Sc$_4$Si$_3$Ge (Cm, No. 8) by r²SCAN -> N(E) within ~0.4 eV of E$_F$ 0.485 states/eV per atom, max. Γ phonon freq. (computed cell) 381.2 cm⁻¹, mixing enthalpy with respect to Cmcm ScSi and Cmcm ScGe 4.675 meV/atom
HfZrSnSe$_6$ (P312, No. 149), -0.5% (0001) biaxial strain by r2SCAN+D3(BJ) -> calculated direct gap E$_g$,dir 0.563 eV
YHfB$_4$ (P6/mmm, No. 191) by LDA -> formation energy from the elements -0.9 eV/atom
TeO$_2$ (tellurium dioxide) (C2, No. 5) by r²SCAN (remark: doubtful: it relaxed to a cell whose proportions differ from the given one's by over 8%) -> lowest optical phonon frequency at Γ (imaginary shown as negative) 106.1 cm⁻¹
Sn3Pb3Si2 (P3m1) by r2SCAN+SOC -> atomic volume 33 Å³/atom
Li$_2$Ba$_2$ZrS$_5$ (C2/m, No. 12) by GGA-PBEsol -> formation energy from the elements -1.8 eV/atom
Li2RbSeCl (I4mm), in the CsLi2SeCl lattice by RS-DDH -> calculated direct gap E$_g$,dir 4.911 eV
VMoO$_2$ (R$\bar{3}$m, No. 166) by SevenNet-l3i5 (machine-learned potential) (remark: without LO-TO splitting) -> top zone-centre optical mode 1041 cm⁻¹
SrB$_2$SiS$_6$ (P1, No. 1), in the unit cell of BaB$_2$SiS$_6$ by evGW0@r2SCAN -> calculated bandgap 4.5 eV
Cs2Na2Cd2Te3Se (C2) by optB88-vdW -> atomic volume 36 Å³/atom
BaCaCuAg (Amm2, No. 38), in the unit cell of BaCaAuAg by r2SCAN+SOC -> N(E) within ~0.2 eV of E$_F$ 0.623 states/eV per atom, mean magnitude of the group velocity on the Fermi surface 4.493 10⁵ m/s
SnPtS$_2$Se$_2$ (Imm2, No. 44) by rev-vdW-DF2 -> atomic volume 24 Å³/atom